{"formula": "ScAl7N8", "sg": "Cm", "case": "at 600 K", "xc": "r2SCAN", "median mean free path (MFP) of heat-conducting phonons [nm]": 80, "median speed of heat-carrying phonons [km s⁻¹]": 5.4, "median relaxation time τ of the heat carriers [ps]": 14}